First-principles data

| formula | symmetry | system | method | remark | result |
|---|---|---|---|---|---|
| Y2ZnIn | P4/mmm | -1.2% uniaxial strain along [001] | HISS | - | frequency of the lowest Γ-point optical mode (negative values denote imaginary frequencies) 108.1 1/cm |
| AgZnSbO4 | I-4 | - | PBEsol | without LO-TO splitting | highest-frequency Γ mode without LO–TO splitting 709 1/cm |
| SnSiSe4 | I-4 | - | PET-OMat-S (machine-learned potential) | - | C44 13.45 GPa; Hill-averaged Poisson ratio 0.217; polycrystalline longitudinal sound velocity 2.365 km/s; polycrystalline shear wave velocity 1.421 km/s; Debye temperature derived from elastic moduli 148.4 K |
| Sn4SiGe3 | R3m | - | v2-sregTM | - | near-Fermi-level density of states (DOS, window half-width ≈ 0.2 eV) 0.108 states/eV per atom |
| YRhTe | F-43m | - | PBEsol | - | reciprocal of the direction-averaged inverse hole effective mass 0.150 m_e; polycrystalline shear modulus in the Voigt-Reuss-Hill approximation 50.88 GPa; aggregate Young's modulus Y (VRH) 132.4 GPa; C11 184.2 GPa; C12 74.21 GPa |
| RbKAu2Se2 | P-3m1 | - | optPBE-vdW | - | C44 12.92 GPa; Hill-averaged Poisson ratio 0.321; polycrystalline longitudinal sound velocity 2.816 km/s; polycrystalline shear wave velocity 1.447 km/s; Debye temperature derived from elastic moduli 156.3 K |
| MgCoGa | I4mm | - | SevenNet-0 (machine-learned potential) | doubtful: it relaxed to a cell whose proportions differ from the given one's by over 8% | volume 14.8 Å3/atom |
| TaNbAsP | Pmm2 | -2% biaxial strain in the (001) plane | SevenNet-l3i5 (machine-learned potential) | - | frequency of the lowest Γ-point optical mode (negative values denote imaginary frequencies) 60.56 1/cm |